DFT results

formula & symmetry & theory & remark & magnetic moment per atom [Bohr magnetons per atom] \\
\hline
K3Zn2F7 & I4/mmm & DFT (r2SCAN) & - & 0.00 \\
Th4Bi3 & I-43d & r²SCAN+rVV10 & - & 0.00 \\
Ca$_{2}$ZnGe$_{3}$ & P6/mmm, hexagonal & DFT (r2SCAN) & - & 0.00 \\
BaCdOS & Cmcm & hybrid DFT (HSE06) & - & 0.00 \\
CdGaSbSe & R3m, rhombohedral & r²SCAN+rVV10 & - & 0.00 \\
C$_{5}$N$_{6}$ & P3$_{2}$21, trigonal & r²SCAN+rVV10 & - & 0.00 \\
LiRuO2 & Pnnm & DFT (r2SCAN) & - & 0.04 \\
CuBe$_{2}$GaS$_{4}$ & I$\bar{4}$2m, tetragonal & hybrid DFT (HSE06) & - & 0.00 \\
ZnV$_{2}$O$_{4}$ & I4$_{1}$/a, tetragonal & r²SCAN+U & - & 0.00 \\
Fe$_{7}$Ge & I4/mmm, tetragonal & DFT (r2SCAN) & - & 2.32 \\
CuPO$_{3}$F & P$\bar{1}$, triclinic & HSE06+D3 & - & 0.00 \\
Ba$_{2}$ZnN$_{2}$ & I4/mmm, tetragonal & rev-vdW-DF2 & - & 0.00 \\
Pt$_{3}$Se$_{4}$ & R$\bar{3}$m, rhombohedral & DFT (r2SCAN) & - & 0.00 \\
Y$_{2}$FeC$_{2}$ & Pnma, orthorhombic & DFT (r2SCAN) & - & 0.13 \\
Ta$_{4}$N$_{5}$ & I4/m, tetragonal & r²SCAN+rVV10 & - & 0.00 \\
CrTiTaO$_{6}$ & P4$_{2}$nm, tetragonal & DFT (r2SCAN) & - & 0.00 \\
N$_{2}$O & Pnma, orthorhombic & rev-vdW-DF2 & - & 0.00 \\
CaPdIn$_{2}$ & Cmcm, orthorhombic & r²SCAN+rVV10 & - & 0.00 \\
ZnAl$_{2}$GeN$_{4}$ & I$\bar{4}$2m, tetragonal & HSEsol & - & 0.00 \\
CaPdBi2 & P4/nmm & DFT (r2SCAN) & - & 0.00 \\
RhPt$_{3}$Sb$_{8}$ & P2/m, monoclinic & r²SCAN+rVV10 & - & 0.00 \\
La$_{5}$Sb$_{4}$S & I4/m, tetragonal & r²SCAN+rVV10 & - & 0.00 \\
Zr$_{2}$TiO$_{6}$ & P4$_{2}$/mnm, tetragonal & DFT (r2SCAN) & - & 0.00 \\
Tm$_{4}$Pd$_{3}$Ge & Pmm2, orthorhombic & DFT (r2SCAN) & 4f moments left out & 0.00 \\